Calculated properties

Task: estimate the DFT-r2SCAN result for S on O's site in bixbyite In2O3 (Ia-3).
Answer: d$_{min}$(S–O), q = +6 1.51 Å, off-center distance of the S dopant, charge state +6 1.89 Å, d$_{min}$(S–O), q = +4 1.60 Å, off-center distance of the S dopant, charge state +4 1.88 Å, d$_{min}$(S–O), q = +2 1.70 Å and off-center distance of the S dopant, charge state +2 0.94 Å

Q: What does DFT-r2SCAN give for S on the O site in anatase titanium dioxide (I4$_{1}$/amd, No. 141)?
A: The d$_{min}$(S–O), q = +6 is 1.54 Å, the off-center distance of the S dopant, charge state +6 is 1.98 Å, the d$_{min}$(S–Ti), q = 0 is 2.27 Å and the off-center distance of the S dopant, charge state 0 is 0.71 Å.

Task: estimate the DFT-r2SCAN result for S on the O site in cubic STO (Pm$\bar{3}$m, No. 221).
Answer: d$_{min}$(S–O), q = +4 1.58 Å and off-center distance of the S dopant, charge state +4 0.13 Å

Q: What does DFT-HSE06 give for S on the O site in α-gallium(III) oxide (R$\bar{3}$c, No. 167) (remark: this charge state isn't settled)?
A: The d$_{min}$(S–O), q = +6 is 1.53 Å, the off-center distance of the S dopant, charge state +6 is 1.39 Å, the d$_{min}$(S–O), q = +5 is 1.52 Å, the off-center distance of the S dopant, charge state +5 is 1.47 Å, the d$_{min}$(S–Ga), q = 0 is 2.16 Å and the off-center distance of the S dopant, charge state 0 is 0.10 Å.

Task: estimate the DD-RSH-CAM result for S on the O site in tetragonal BTO (substitutional site 1b, coordination number 2 with Ti ligands, mean bond length at the site 2.05 Å) (remark: the perfect host is probably unstable at 0 K; this charge state isn't settled).
Answer: d$_{min}$(S–O), q = +4 1.56 Å, off-center distance of the S dopant, charge state +4 0.11 Å, d$_{min}$(S–O), q = +2 1.66 Å, off-center distance of the S dopant, charge state +2 0.16 Å, d$_{min}$(S–Ti), q = 0 2.29 Å and off-center distance of the S dopant, charge state 0 0.10 Å